compound	symmetry	case	method	remark	result
Mo	Im$\bar{3}$m, no. 229	vacancy-assisted silicon migration, substitutional on the Mo site, paired with V_Mo	PBEsol on r2SCAN geometries	the same calculation in r2SCAN missed its lab check on differences between solutes	diffusion activation energy at the equilibrium vacancy concentration 4.14 eV; extrinsic diffusion activation energy (fixed vacancy concentration) 1.16 eV
TiSi$_2$	Fddd, no. 70	vacancy-assisted nickel migration, substitutional on the Si site, paired with a Si vacancy, a < b < c setting, chemical potentials limited by the elemental phases or spontaneous vacancy formation, competing compounds neglected	PBEsol on r2SCAN geometries	the same calculation in r2SCAN missed its lab check; diffusion in real samples may be far faster	Ti-rich activation energy for diffusion via equilibrium vacancies 2.31 eV; Si-rich activation energy for diffusion via equilibrium vacancies 3.31 eV
TaC	Fm$\bar{3}$m, no. 225	vacancy-assisted titanium migration, at a Ta lattice site with a paired Ta vacancy, rich limits bounded by the pure elements or by spontaneously forming vacancies, no competing compounds included	optB86b-vdW on r2SCAN geometries	the same calculation in r2SCAN missed its lab check; diffusion in real samples may be far faster	Ta-rich activation energy for diffusion via equilibrium vacancies 8.61 eV; C-rich activation energy for diffusion via equilibrium vacancies 8.01 eV
TaTiN$_2$	I4$_1$/amd, no. 141	vacancy-assisted nickel migration, ordered-alloy cell, substitutional defect at N as a complex with a N monovacancy	optB86b-vdW on r2SCAN geometries	the same calculation in r2SCAN missed its lab check; diffusion in real samples may be far faster	Q with thermal equilibrium vacancies (relative to N$_2$) 4.75 eV